Calculated properties

[r²SCAN] CaLa4Ir2 in Ima2: g(E_F) = 0.89 per eV per atom